compound & system & functional & remark & Arrhenius activation energy of the reaction from the adsorbed state (250 °C) [eV] & log10 of the rate constant of the reaction from the adsorbed state in s⁻¹ (250 °C) & log10 of the reverse rate constant in s⁻¹ (250 °C) & log10 of the reaction probability per collision (250 °C) \\
\hline
amorphous HfO$_{2}$ surface with 6.7 F atoms per nm² & reaction Ru(tmm)(CO)3 → Ru(tmm)(CO)2* + CO (Ru(tmm)(CO)3 = tricarbonyl(trimethylenemethane)ruthenium) at a full inhibitor layer of butanethiol (bound by BuSH + F* → C4H9S* + HF; 4.2 per nm²), less one molecule per cell,, 10 Pa gas pressure, 1.19 nm² cell & transition-state theory on HSE06-D3(BJ)//r²SCAN+rVV10 & not checked against measurements; one patch of a glass that a learned potential made; the slab has a lower form; with estimated vibrations & 1.87 & -5.3 & 10.8 & -16.6 \\